Computed values

Ni2PdPtMn2 in P4/mmm
functional: vdW-DF-cx
magnetic moment: 1.50 μB/atom

TaCo5 in C2/m
functional: SOGGA
magnetic moment: 0.82 μB/atom

Bi2Fe in I4/mcm, UUDD spin arrangement
functional: LDA
magnetic moment: 0.00 μB/atom

praseodymium oxyselenide (Pr2O2Se) in P-3m1, constrained to the Pr2O2S lattice
functional: r2SCAN+SOC
magnetic moment: 0.80 μB/atom

Au4CoY5 in P4/mmm
functional: PBEsol
magnetic moment: 0.07 μB/atom

HgEu3STe3 in R3m
functional: r²SCAN
magnetic moment: 2.62 μB/atom

GdYbLi2F8 in I-4
functional: r2SCAN0
remark: 4f moments left out
magnetic moment: 0.58 μB/atom

ordered PuSe0.25S0.75 in Pm-3m, ε_biax = +1.6% in the (001) plane
functional: SCAN+rVV10
magnetic moment: 2.90 μB/atom

NiOF3 in C2/m
functional: HSEsol
remark: doubtful: the run may have ended in a false, metastable or unconverged electronic or spin state
magnetic moment: 0.40 μB/atom

CrTa2HfC4 in C2/m
functional: WC
magnetic moment: 0.27 μB/atom

CrTiZrC in P-6m2
functional: PBEsol
magnetic moment: 0.12 μB/atom

MgFeO2 in Pmmm
functional: HSE06
magnetic moment: 0.00 μB/atom

Fe4MnV5 in P4/mmm, ε_biax = +3% in the (001) plane
functional: MGGAC
remark: doubtful
magnetic moment: 0.34 μB/atom

Ti3Se4 in C2/m, under 2 GPa pressure
functional: TM
remark: doubtful
magnetic moment: 0.05 μB/atom

Au2Cr in I4/mmm, uniaxial [001] strain of +1.2%
functional: HSE06
magnetic moment: 0.00 μB/atom

SnVZrSe6 in P3m1
functional: r2SCAN+rVV10
magnetic moment: 0.12 μB/atom